Computed values

PBEsol gives NbW in #166 a heat of formation of 0.37 eV/atom.